Calculated properties

When SrLaInSeS$_3$ (space group Pmc2$_1$) is calculated with r2SCAN+rVV10, the formation energy from the elements is -1.9 eV atom⁻¹.
We ran the study of adsorption in HSE06 (starting from r2SCAN's structures) on the (001) surface of Rb3Cr7O12 (space group C2/m) and found that its ΔE_H* (HSE06) is -0.26 eV.
When BeB$_2$O$_4$ (space group Pc) is calculated with HSE06, the formation energy from the elements is -2.6 eV atom⁻¹.
When intermetallic Ag$_{37}$Bi$_2$ (space group P-3) is calculated with r2SCAN, the bulk elastic modulus is 97 GPa.
When SnP2N4 (space group Pna21) is calculated with r2SCAN+rVV10, the crystallographic density D$_x$ is 4.41 g cm⁻³, the energy relative to the most stable decomposition products is 7 meV/atom and the cohesive energy per atom is 4.76 eV atom⁻¹.
We ran r2SCAN on carborundum (space group Pbca) and found that its crystallographic density D$_x$ is 3.09 g cm⁻³, its energy relative to the most stable decomposition products is 91 meV/atom and its cohesive energy per atom is 6.35 eV atom⁻¹. When SiC (phase not stated) is measured, the density is 3.217 g/cm³ (298 K) and the cohesive energy is 6.34 eV per atom (bulk 3D crystal).
When Hf4Ag2AlN2 (space group P63/mmc) is calculated with r2SCAN, from the elastic constants, the v$_L$ (polycrystal) is 4.71 km s⁻¹, the polycrystalline shear wave velocity v$_s$ is 2.61 km s⁻¹ and the Debye temperature θ$_D$ calculated from elastic constants is 342 K.
We ran r2SCAN on the (001) surface of Sc4ZrN5 (space group I4/m) and found that its E$_{vac}$ − E$_F$ is 2.4 eV.